Calculated properties

Calculations on TaHf2S3Se3 (Cm) with r2SCAN+rVV10 yield a mean distance from the Hf site to its 6 nearest neighbours of 2.594 Å.

Calculations on Hf3TiTe8 (C2/m) with rev-vdW-DF2 yield a mean distance from the Hf site to its 6 nearest neighbours of 2.873 Å.

With r2SCAN+rVV10, we obtain for VHfS2Se2 (C2/m) a mean distance from the Hf site to its 6 nearest neighbours of 2.555 Å.

Calculations on monoclinic K2HfCu2S4 (C2/m, No. 12) with HSE06 yield a mean distance from the Hf site to its 6 nearest neighbours of 2.579 Å.